First-principles data

formula & symmetry & theory & remark & result \\
\hline
KAgPo & No. 129 & PET-MAD-S 1.6 (machine-learned potential) & - & wavenumber of the lowest-lying optical phonon at the Brillouin zone centre (negative if imaginary) 25.55 cm^-1 \\
Sr₄MgSe₅ & No. 166 & PET-OMAD-S (machine-learned potential) & - & G_H 26.15 GPa; VRH Young's modulus 66.02 GPa; c11 76.25 GPa; c12 29.25 GPa; c13 32.51 GPa; c33 75.77 GPa \\
Hf₂TiAlC₄ & No. 47 & DFT-r2SCAN & - & resistivity ρ at 300 K 28.7 μΩ-cm \\
Sr₂MgSb₂ & No. 36 & DFT-r2SCAN & without LO-TO splitting & top zone-centre optical mode 253 cm^-1 \\